Calculated properties

supported Nb_5 cluster on hydroxylated α-Al2O3(0001) at a bridging-OH density of 15.3 nm⁻², most stable structure located, not reacted with the substrate
functional: GGA-PBEsol
remark: the same calculation in r2SCAN+rVV10 missed its lab check; rests on an intact structure that is metastable against reacting with the surface; the program warned about an electronic state
cohesive energy per atom of the adsorbed cluster, including its bonding to the surface, vs. free atoms (positive = bound): 4.95 eV

Sn_5 cluster on the bare TiSi2(001) surface of the C54 phase, most stable structure located, not reacted with the substrate
functional: GGA-PBEsol
remark: the same calculation in r2SCAN+rVV10 missed its lab check; rests on an intact structure that is metastable against reacting with the surface; the program warned about an electronic state; the thin slab distorts; the surface is metastable, as it has a lower form
cohesive energy per atom of the adsorbed cluster, including its bonding to the surface, vs. free atoms (positive = bound): 4.14 eV

Pd_4 on bare Si(100)-p(2×2) featuring buckled surface dimers, no passivation, most stable structure located, not reacted with the substrate
functional: r2SCAN+rVV10
remark: this method missed its lab check; rests on an intact structure that is metastable against reacting with the surface; the flat form isn't level
cohesive energy per atom of the adsorbed cluster, including its bonding to the surface, vs. free atoms (positive = bound): 4.58 eV
fragmentation energy into adsorbed clusters of 2 and 2 atoms: 0.98 eV

a 4-atom Mg cluster on bare β-Si3N4(0001), lowest form found, unreacted with the surface
functional: HSE06+D3(BJ)//r2SCAN+rVV10
remark: the same calculation in r2SCAN+rVV10 missed its lab check; the surface is metastable, as it has a lower form
cohesive energy per atom of the adsorbed cluster, including its bonding to the surface, vs. free atoms (positive = bound): 3.44 eV
fragmentation energy into adsorbed clusters of 2 and 2 atoms: -0.09 eV

Pt_3/θ-TaN(0001):NH (1 ML, on the next N sites), most stable structure located, not reacted with the substrate
functional: GGA-PBEsol
remark: the same calculation in r2SCAN+rVV10 missed its lab check; rests on an intact structure that is metastable against reacting with the surface; the program warned about an electronic state; an idealized termination
cohesive energy per atom of the adsorbed cluster, including its bonding to the surface, vs. free atoms (positive = bound): 3.67 eV

Mn_3 cluster on α-cristobalite SiO2(101) (2.4 OSiMe3/nm², 2.4 OH/nm²), most stable structure located, not reacted with the substrate
functional: r2SCAN+rVV10
remark: this method missed its lab check; may include a change of the surface itself; an atom lies within the surface; rests on an intact structure that is metastable against reacting with the surface; its magnetic state differs between methods
cohesive energy per atom of the adsorbed cluster, including its bonding to the surface, vs. free atoms (positive = bound): 0.96 eV

Sb_3 cluster on Ru(0001) fully covered with H occupying the fcc hollow sites, most stable structure located, not reacted with the substrate
functional: GGA-PBEsol
remark: the same calculation in r2SCAN+rVV10 missed its lab check
cohesive energy per atom of the adsorbed cluster, including its bonding to the surface, vs. free atoms (positive = bound): 3.67 eV

Nb2 cluster adsorbed on clean AlN(10-10), most stable structure located, not reacted with the substrate
functional: rev-vdW-DF2
remark: the same calculation in r2SCAN+rVV10 missed its lab check; the program warned about an electronic state
cohesive energy per atom of the adsorbed cluster, including its bonding to the surface, vs. free atoms (positive = bound): 4.87 eV

supported Mn_6 cluster on 1L HfS2 (1T polytype), most stable structure located, not reacted with the substrate
functional: HSE06+D3(BJ)//r2SCAN+rVV10
remark: the same calculation in r2SCAN+rVV10 missed its lab check
cohesive energy per atom of the adsorbed cluster, including its bonding to the surface, vs. free atoms (positive = bound): 1.90 eV
fragmentation energy into adsorbed clusters of 4 and 2 atoms: 0.28 eV

tin cluster (n = 3) on a monolayer MoTe2 support, most stable structure located, not reacted with the substrate
functional: GGA-PBEsol
remark: the same calculation in r2SCAN+rVV10 missed its lab check; the program warned about an electronic state
cohesive energy per atom of the adsorbed cluster, including its bonding to the surface, vs. free atoms (positive = bound): 2.53 eV

Nb2 cluster adsorbed on clean ZrN(100), most stable structure located, not reacted with the substrate
functional: GGA-PBEsol
remark: the same calculation in r2SCAN+rVV10 missed its lab check; the program warned about an electronic state
cohesive energy per atom of the adsorbed cluster, including its bonding to the surface, vs. free atoms (positive = bound): 5.70 eV